Calculated properties

ωB97X-D3(BJ) run on gas-phase protonolysis TS for Hf(CH₃O)₂(NH₂)₂ + NH₃ → Hf(CH₃O)(NH₂)₃ + CH₃OH, singlet path finished: Hf-O distance (breaking bond) = 2.26 Å, Hf-O Mayer bond order (breaking bond) = 0.44, H-N distance (breaking bond) = 1.38 Å, H-N Mayer bond order (breaking bond) = 0.39, Hf-N distance (forming bond) = 2.23 Å, Hf-N Mayer bond order (forming bond) = 0.67
B3LYP-D4/C-PCM run on second transition state in the aqueous cleavage of the Hf-O bond of Hf(OH)3-OTi(OH)3 (a cluster model of doped or mixed HfO2) by H2O2 (keeping its O-O bond), 3 further explicit waters, etchant at 1 mol/L, a path on which the metal first binds the new group; at this point: H transfer finished: Hf-O distance (bond to the leaving group) = 2.030 Å, magnitude of the imaginary frequency = 579 cm-1
ωB97X-D3(BJ) run on prereaction complex for gas-phase formation of Hf(CH₃CH₂O)(CH₃O)₃ and CH₃OH from Hf(CH₃O)₄ and CH₃CH₂OH by protonolysis, singlet finished: Hf-O distance (bond that the reaction breaks) = 2.01 Å, Hf-O Mayer bond order (bond that the reaction breaks) = 0.84, H-O distance (bond that the reaction breaks) = 0.97 Å, H-O Mayer bond order (bond that the reaction breaks) = 0.91, Hf-O distance (bond that the reaction forms) = 2.37 Å, Hf-O Mayer bond order (bond that the reaction forms) = 0.30
ωB97X-D3(BJ) run on gas-phase ligand-exchange reaction HfH₂(CH₃O)₂ + SiH₄ → HfH₃(CH₃O) + SiH₃OCH₃ finished: Hf-O distance (reacting bond in the first reactant) = 1.91 Å, Hf-O Mayer bond order (reacting bond in the first reactant) = 1.07, Hirshfeld charge on the Hf in the first reactant = 0.74 e, Si-H distance (reacting bond in the second reactant) = 1.48 Å, Si-H Mayer bond order (reacting bond in the second reactant) = 0.96, Hirshfeld charge on the Si in the second reactant = 0.29 e
B3LYP-D4/C-PCM run on first intermediate of Hf-O bond rupture in Hf(OH)₃-OHf(OH)₃ (cluster representation of HfO₂) by HF₂⁻ and NH₄⁺ in water, 3 further explicit waters, etchant at 1 mol/L, its parts already together, a path on which the metal first binds the new group; at this point: with the bond whole and a new group other than water on the metal finished: Hf-O distance (bond to the leaving group) = 2.188 Å, Hf-F distance (new bond) = 2.032 Å, angle between the new bond and the bond to the leaving group = 84 degrees